DFT results

Calculations on Ba(NO3)Cl (Pnma, orthorhombic) with r²SCAN yield a Cl rms displacement from equilibrium along a, ⟨u_a²⟩^(1/2), at 298 K of 0.129 Å, a b-axis RMS displacement of Cl at 298 K of 0.118 Å, an rms vibrational amplitude of chlorine in the c direction at 298 K of 0.128 Å, an O rms displacement from equilibrium along a, ⟨u_a²⟩^(1/2), at 298 K of 0.152 Å, a b-axis RMS displacement of O at 298 K of 0.149 Å and an rms vibrational amplitude of oxygen in the c direction at 298 K of 0.164 Å.

Calculations on Cu2ZrTeSeS (C2/m, monoclinic) with r²SCAN yield a Te rms displacement from equilibrium along a, ⟨u_a²⟩^(1/2), at 298 K of 0.091 Å, a b-axis RMS displacement of Te at 298 K of 0.091 Å, an rms vibrational amplitude of tellurium in the c direction at 298 K of 0.092 Å, a Se rms displacement from equilibrium along a, ⟨u_a²⟩^(1/2), at 298 K of 0.102 Å, a b-axis RMS displacement of Se at 298 K of 0.095 Å and an rms vibrational amplitude of selenium in the c direction at 298 K of 0.107 Å.

With r2SCAN+rVV10, we obtain for PdSe6Br2 (P-1, triclinic) a Br rms displacement from equilibrium along a, ⟨u_a²⟩^(1/2), at 298 K of 0.170 Å, a b-axis RMS displacement of Br at 298 K of 0.160 Å and an rms vibrational amplitude of bromine in the c direction at 298 K of 0.146 Å.

With r2SCAN+U, we obtain for monoclinic FeNbO4 (P2/c) an O rms displacement from equilibrium along a, ⟨u_a²⟩^(1/2), at 298 K of 0.074 Å, a b-axis RMS displacement of O at 298 K of 0.075 Å and an rms vibrational amplitude of oxygen in the c direction at 298 K of 0.072 Å.

With r²SCAN, we obtain for Sr2MgGe2O7 melilite an rms vibrational amplitude of oxygen in the c direction at 298 K of 0.092 Å and an rms vibrational amplitude of oxygen in a direction perpendicular to c at 298 K of 0.115 Å.

With r²SCAN, we obtain for LiNdP4N8 (Pnma, orthorhombic) a P rms displacement from equilibrium along a, ⟨u_a²⟩^(1/2), at 298 K of 0.053 Å, a b-axis RMS displacement of P at 298 K of 0.051 Å, an rms vibrational amplitude of phosphorus in the c direction at 298 K of 0.051 Å, a N rms displacement from equilibrium along a, ⟨u_a²⟩^(1/2), at 298 K of 0.071 Å, a b-axis RMS displacement of N at 298 K of 0.067 Å and an rms vibrational amplitude of nitrogen in the c direction at 298 K of 0.068 Å.

With r2SCAN+U, we obtain for åkermanite-type Sr2CoSi2O7 an rms vibrational amplitude of strontium in the c direction at 298 K of 0.085 Å, an rms vibrational amplitude of strontium in a direction perpendicular to c at 298 K of 0.091 Å, an rms vibrational amplitude of cobalt in the c direction at 298 K of 0.089 Å, an rms vibrational amplitude of cobalt in a direction perpendicular to c at 298 K of 0.077 Å, an rms vibrational amplitude of silicon in the c direction at 298 K of 0.069 Å and an rms vibrational amplitude of silicon in a direction perpendicular to c at 298 K of 0.074 Å.

Calculations on CaMgSi (Pnma) with r²SCAN yield a Si rms displacement from equilibrium along a, ⟨u_a²⟩^(1/2), at 298 K of 0.089 Å, a b-axis RMS displacement of Si at 298 K of 0.083 Å and an rms vibrational amplitude of silicon in the c direction at 298 K of 0.091 Å.

With r²SCAN, we obtain for aluminum tantalate (P21/c, monoclinic) an O rms displacement from equilibrium along a, ⟨u_a²⟩^(1/2), at 298 K of 0.067 Å, a b-axis RMS displacement of O at 298 K of 0.070 Å and an rms vibrational amplitude of oxygen in the c direction at 298 K of 0.069 Å.

Calculations on Ba2SrBi2 (Cmc21, orthorhombic) with r2SCAN+rVV10 yield a Ba rms displacement from equilibrium along a, ⟨u_a²⟩^(1/2), at 298 K of 0.136 Å, a b-axis RMS displacement of Ba at 298 K of 0.156 Å, an rms vibrational amplitude of barium in the c direction at 298 K of 0.183 Å, a Sr rms displacement from equilibrium along a, ⟨u_a²⟩^(1/2), at 298 K of 0.121 Å, a b-axis RMS displacement of Sr at 298 K of 0.132 Å and an rms vibrational amplitude of strontium in the c direction at 298 K of 0.168 Å.

With r2SCAN+U, we obtain for Zn2MnSbO6 (P1, triclinic) a Sb rms displacement from equilibrium along a, ⟨u_a²⟩^(1/2), at 298 K of 0.054 Å, a b-axis RMS displacement of Sb at 298 K of 0.055 Å, an rms vibrational amplitude of antimony in the c direction at 298 K of 0.056 Å, an O rms displacement from equilibrium along a, ⟨u_a²⟩^(1/2), at 298 K of 0.074 Å, a b-axis RMS displacement of O at 298 K of 0.073 Å and an rms vibrational amplitude of oxygen in the c direction at 298 K of 0.079 Å.

With r²SCAN, we obtain for ZnScInS4 (Imma, orthorhombic) a Zn rms displacement from equilibrium along a, ⟨u_a²⟩^(1/2), at 298 K of 0.104 Å, a b-axis RMS displacement of Zn at 298 K of 0.101 Å, an rms vibrational amplitude of zinc in the c direction at 298 K of 0.102 Å, a Sc rms displacement from equilibrium along a, ⟨u_a²⟩^(1/2), at 298 K of 0.090 Å, a b-axis RMS displacement of Sc at 298 K of 0.100 Å and an rms vibrational amplitude of scandium in the c direction at 298 K of 0.098 Å.

Calculations on BaCu2GeS4 (P3121, trigonal) with r²SCAN yield an rms vibrational amplitude of barium in the c direction at 298 K of 0.093 Å, an rms vibrational amplitude of barium in a direction perpendicular to c at 298 K of 0.100 Å, an rms vibrational amplitude of copper in the c direction at 298 K of 0.131 Å, an rms vibrational amplitude of copper in a direction perpendicular to c at 298 K of 0.120 Å, an rms vibrational amplitude of germanium in the c direction at 298 K of 0.083 Å and an rms vibrational amplitude of germanium in a direction perpendicular to c at 298 K of 0.084 Å.

With r²SCAN, we obtain for MgRuIrO6 (P-31c) an rms vibrational amplitude of oxygen in the c direction at 298 K of 0.070 Å and an rms vibrational amplitude of oxygen in a direction perpendicular to c at 298 K of 0.066 Å.

With r2SCAN+rVV10, we obtain for mercurous tungstate (C2/c, monoclinic) a Hg rms displacement from equilibrium along a, ⟨u_a²⟩^(1/2), at 298 K of 0.122 Å, a b-axis RMS displacement of Hg at 298 K of 0.135 Å, an rms vibrational amplitude of mercury in the c direction at 298 K of 0.135 Å, a W rms displacement from equilibrium along a, ⟨u_a²⟩^(1/2), at 298 K of 0.099 Å, a b-axis RMS displacement of W at 298 K of 0.085 Å and an rms vibrational amplitude of tungsten in the c direction at 298 K of 0.089 Å.

With r²SCAN, we obtain for YScCF2 (P3m1, trigonal) an rms vibrational amplitude of yttrium in the c direction at 298 K of 0.075 Å, an rms vibrational amplitude of yttrium in a direction perpendicular to c at 298 K of 0.061 Å, an rms vibrational amplitude of scandium in the c direction at 298 K of 0.073 Å, an rms vibrational amplitude of scandium in a direction perpendicular to c at 298 K of 0.077 Å, an rms vibrational amplitude of carbon in the c direction at 298 K of 0.082 Å and an rms vibrational amplitude of carbon in a direction perpendicular to c at 298 K of 0.071 Å.

Calculations on Ca6FeN5 (P63/mcm) with r²SCAN yield an rms vibrational amplitude of calcium in the c direction at 298 K of 0.088 Å, an rms vibrational amplitude of calcium in a direction perpendicular to c at 298 K of 0.091 Å, an rms vibrational amplitude of iron in the c direction at 298 K of 0.079 Å, an rms vibrational amplitude of iron in a direction perpendicular to c at 298 K of 0.074 Å, an rms vibrational amplitude of nitrogen in the c direction at 298 K of 0.103 Å and an rms vibrational amplitude of nitrogen in a direction perpendicular to c at 298 K of 0.097 Å.

Calculations on In3GaN4 (Cm) with r²SCAN yield a N rms displacement from equilibrium along a, ⟨u_a²⟩^(1/2), at 298 K of 0.074 Å, a b-axis RMS displacement of N at 298 K of 0.074 Å and an rms vibrational amplitude of nitrogen in the c direction at 298 K of 0.073 Å.

With r²SCAN, we obtain for Ni5Ir (P-62m, hexagonal) an rms vibrational amplitude of nickel in the c direction at 298 K of 0.069 Å, an rms vibrational amplitude of nickel in a direction perpendicular to c at 298 K of 0.069 Å, an rms vibrational amplitude of iridium in the c direction at 298 K of 0.062 Å and an rms vibrational amplitude of iridium in a direction perpendicular to c at 298 K of 0.056 Å.

With r2SCAN+U, we obtain for MgNi2IrO6 (R3) an rms vibrational amplitude of oxygen in the c direction at 298 K of 0.074 Å and an rms vibrational amplitude of oxygen in a direction perpendicular to c at 298 K of 0.070 Å.

Calculations on double perovskite Sr2HoRuO6 with r²SCAN yield a Sr rms displacement from equilibrium along a, ⟨u_a²⟩^(1/2), at 298 K of 0.086 Å, a b-axis RMS displacement of Sr at 298 K of 0.089 Å, an rms vibrational amplitude of strontium in the c direction at 298 K of 0.087 Å, a Ho rms displacement from equilibrium along a, ⟨u_a²⟩^(1/2), at 298 K of 0.061 Å, a b-axis RMS displacement of Ho at 298 K of 0.060 Å and an rms vibrational amplitude of holmium in the c direction at 298 K of 0.062 Å.

With r²SCAN, we obtain for AgSb5O13 (Cmcm, orthorhombic) an O rms displacement from equilibrium along a, ⟨u_a²⟩^(1/2), at 298 K of 0.089 Å, a b-axis RMS displacement of O at 298 K of 0.079 Å and an rms vibrational amplitude of oxygen in the c direction at 298 K of 0.082 Å.

Calculations on Cs2CaEuBi2 (P-4m2, tetragonal) with r2SCAN+rVV10 yield an rms vibrational amplitude of bismuth in the c direction at 298 K of 0.142 Å and an rms vibrational amplitude of bismuth in a direction perpendicular to c at 298 K of 0.135 Å.

With r²SCAN, we obtain for SrCdAsH (P63mc, hexagonal) an rms vibrational amplitude of strontium in the c direction at 298 K of 0.100 Å, an rms vibrational amplitude of strontium in a direction perpendicular to c at 298 K of 0.100 Å, an rms vibrational amplitude of cadmium in the c direction at 298 K of 0.105 Å, an rms vibrational amplitude of cadmium in a direction perpendicular to c at 298 K of 0.103 Å, an rms vibrational amplitude of arsenic in the c direction at 298 K of 0.104 Å and an rms vibrational amplitude of arsenic in a direction perpendicular to c at 298 K of 0.087 Å.

With r²SCAN, we obtain for Ba2CuPO (P21/m, monoclinic) a Ba rms displacement from equilibrium along a, ⟨u_a²⟩^(1/2), at 298 K of 0.101 Å, a b-axis RMS displacement of Ba at 298 K of 0.099 Å, an rms vibrational amplitude of barium in the c direction at 298 K of 0.100 Å, a Cu rms displacement from equilibrium along a, ⟨u_a²⟩^(1/2), at 298 K of 0.107 Å, a b-axis RMS displacement of Cu at 298 K of 0.095 Å and an rms vibrational amplitude of copper in the c direction at 298 K of 0.100 Å.

With r²SCAN, we obtain for Ca2(O2)F2 (C2/m, monoclinic) a F rms displacement from equilibrium along a, ⟨u_a²⟩^(1/2), at 298 K of 0.095 Å, a b-axis RMS displacement of F at 298 K of 0.091 Å and an rms vibrational amplitude of fluorine in the c direction at 298 K of 0.094 Å.

With r2SCAN+rVV10, we obtain for BaYSe2F (P4/mmm) an rms vibrational amplitude of fluorine in the c direction at 298 K of 0.075 Å and an rms vibrational amplitude of fluorine in a direction perpendicular to c at 298 K of 0.220 Å.

Calculations on Fe3Co (P4/mmm, tetragonal) with r²SCAN yield an rms vibrational amplitude of iron in the c direction at 298 K of 0.060 Å, an rms vibrational amplitude of iron in a direction perpendicular to c at 298 K of 0.060 Å, an rms vibrational amplitude of cobalt in the c direction at 298 K of 0.059 Å and an rms vibrational amplitude of cobalt in a direction perpendicular to c at 298 K of 0.059 Å.

With r²SCAN, we obtain for Ag3(AsO4)2 (P21/c, monoclinic) an Ag rms displacement from equilibrium along a, ⟨u_a²⟩^(1/2), at 298 K of 0.093 Å, a b-axis RMS displacement of Ag at 298 K of 0.118 Å, an rms vibrational amplitude of silver in the c direction at 298 K of 0.136 Å, an As rms displacement from equilibrium along a, ⟨u_a²⟩^(1/2), at 298 K of 0.085 Å, a b-axis RMS displacement of As at 298 K of 0.103 Å and an rms vibrational amplitude of arsenic in the c direction at 298 K of 0.097 Å.

Calculations on yttrium molybdate (Pba2, orthorhombic) with r²SCAN yield an O rms displacement from equilibrium along a, ⟨u_a²⟩^(1/2), at 298 K of 0.127 Å, a b-axis RMS displacement of O at 298 K of 0.129 Å and an rms vibrational amplitude of oxygen in the c direction at 298 K of 0.128 Å.

With r2SCAN+rVV10, we obtain for KGa2Cl7 (Pna21, orthorhombic) a Cl rms displacement from equilibrium along a, ⟨u_a²⟩^(1/2), at 298 K of 0.189 Å, a b-axis RMS displacement of Cl at 298 K of 0.192 Å and an rms vibrational amplitude of chlorine in the c direction at 298 K of 0.200 Å.

Calculations on MnIn2Cr2S6 (C2/m, monoclinic) with r²SCAN yield a Mn rms displacement from equilibrium along a, ⟨u_a²⟩^(1/2), at 298 K of 0.108 Å, a b-axis RMS displacement of Mn at 298 K of 0.097 Å, an rms vibrational amplitude of manganese in the c direction at 298 K of 0.099 Å, an In rms displacement from equilibrium along a, ⟨u_a²⟩^(1/2), at 298 K of 0.099 Å, a b-axis RMS displacement of In at 298 K of 0.101 Å and an rms vibrational amplitude of indium in the c direction at 298 K of 0.090 Å.